Calculated properties

Within DFT (PBEsol), Fe$_2$TiTa$_5$ (P$\bar{4}$m2, No. 115) (remark: doubtful: the cells may differ in a second way, such as a distortion that only some of them made, so their differences needn't come from the stated change) is found to have an energy of mixing from Ta3Fe and Ti3Fe in the Pm-3n structure of -8.165 meV/atom.